Computed values

We ran DFT-PBE on MoNb$_3$O$_8$ (No. 21) (+1.5% strain applied along the [001] axis) and found that its electronic density of states near the Fermi level (within about 0.4 eV) is 0.168 states/eV per atom.

We ran WC on Sn$_7$Ir$_5$ (No. 107) (-4.5% biaxial strain parallel to (001), zero out-of-plane strain) and found that its electronic density of states near the Fermi level (within about 0.4 eV) is 0.295 states/eV per atom.